{"formula": "Ru(0001), with a full layer of H in fcc hollows", "case": "I atom (bonded to 3 Ru of the surface) of reacted SiI4 (split into I3Si (on Ru) and I (on Ru)), coverage 0.99 per nm²", "xc": "RPBE ΔSCF on r2SCAN+rVV10 geometries", "remark": "not checked against measurements; other products may be lower", "I 3d5/2 binding energy shift relative to I bonded to Si in gas-phase SiI₄ (work function of the adsorbate-free surface added) [eV]": -2.02}
{"formula": "0.25 ML O(fcc)/Ir(111)-(2×2)", "case": "I atom (bonded to Si, and to Ir of the surface) of intact adsorbed SiH2I2, adsorbate coverage of 0.98 per nm²", "xc": "r2SCAN ΔSCF on r2SCAN+rVV10 geometries", "remark": "not checked against measurements; at best metastable, as a reacted form is lower", "I 3d5/2 binding energy shift relative to I bonded to Si in gas-phase SiH₂I₂ (work function of the adsorbate-free surface added) [eV]": -1.55, "initial-state part of BE(I 3d5/2) + Φ(adsorbate-free surface) − BE(3d5/2 of Si-bonded I in SiH₂I₂ gas) [eV]": 1.26, "final-state contribution to the I 3d5/2 core-level shift relative to I bonded to Si in gas-phase SiH₂I₂, with the work function of the adsorbate-free surface added [eV]": -2.81}